* Zn(C2H5)2 adsorbed on Ir(111): RPBE//rev-vdW-DF2 (remark: the same calculation in rev-vdW-DF2 missed its lab check; some starts fell apart, so it may be short-lived) ΔE<sub>ads</sub> (negative for stable adsorption) -0.04 eV, formation energy relative to Zn(s), CH<sub>4</sub>(g) and H<sub>2</sub>(g) 3.73 eV